DFT (PBE) predicts that V3Zn [Pmm2] (remark: doubtful: it includes the strain energy of another functional's geometry) has a formation energy of 0.13 eV per atom. DFT (r2SCAN) predicts that Ca₂TaTiO₆ [Fm3̄m] (remark: doubtful: it includes the strain energy of another functional's geometry) has a formation energy of -3.28 eV per atom. DFT (PBE) gives Sc₂Ge₂Te₅ [P3̄m1] (remark: doubtful: it includes the strain energy of another functional's geometry) a formation energy of -0.67 eV per atom. DFT (r2SCAN) predicts that VSn2S3Se3 [P3m1] (remark: doubtful: it includes the strain energy of another functional's geometry) has a formation energy of -0.55 eV per atom. PBE+D3(BJ) gives PtSSe [P1] a formation energy of -0.41 eV per atom. DFT (PBEsol) gives TlRbNiF₄ [I4mm] a formation energy of -2.00 eV per atom. BLYP gives BaCdF2Cl2 [R-3m] a formation energy of -2.22 eV per atom. PET-OMat-S (machine-learned potential) predicts that TaWN₂ [P6̄m2] has a formation energy of -0.69 eV per atom. DFT (PBE) gives ordered YIn₀.₅Ga₀.₅O₃ [P6̄m2] a formation energy of -2.60 eV per atom. PBE+U predicts that HgV₂P₂O₁₀ [Fdd2] has a formation energy of -2.35 eV per atom. DFT (LDA) predicts that MnPt2Ni9 [P-3m1] (remark: doubtful: it includes the strain energy of another functional's geometry) has a formation energy of -0.02 eV per atom. PET-OMat-S (machine-learned potential) gives InBN₂ [Pmmn] (remark: doubtful: it includes the strain energy of another functional's geometry) a formation energy of -0.02 eV per atom. DFT (PBE) predicts that PtIrGeSi [Pm] has a formation energy of -0.58 eV per atom. DFT (r2SCAN) predicts that W₂TiVO₈ [Cmm2] has a formation energy of -2.51 eV per atom. DFT (r2SCAN) gives Hg₆S₃Se₂Te [P3m1] (remark: doubtful: it includes the strain energy of another functional's geometry) a formation energy of -0.18 eV per atom. DFT (r2SCAN) predicts that PbH2GeO4 [I-42d] has a formation energy of -1.41 eV per atom. DFT (r2SCAN) predicts that Al₆Se₇ [P2₁/m] has a formation energy of -0.73 eV per atom. PBE+U gives CsRb₃Fe₂O₅ [C2/c] a formation energy of -1.67 eV per atom. DFT (PBE) predicts that ordered Zr₀.₅Ti₀.₅TaSi₂ [Pmm2] has a formation energy of -0.39 eV per atom. PET-OMat-S (machine-learned potential) predicts that ScGaAl₄N₆ [Cm] has a formation energy of -1.32 eV per atom. DFT (r2SCAN) predicts that TaW₂N₃ [Cm] has a formation energy of -0.56 eV per atom. DFT (PBEsol) predicts that WSi [P6̄m2] has a formation energy of -0.14 eV per atom. DFT (PBE) predicts that ScPb2PS6 [Fm-3m] (remark: doubtful: it includes the strain energy of another functional's geometry) has a formation energy of -0.46 eV per atom. DFT (PBEsol) predicts that MgZn3O4 [Pm] (remark: doubtful: it includes the strain energy of another functional's geometry) has a formation energy of -1.76 eV per atom.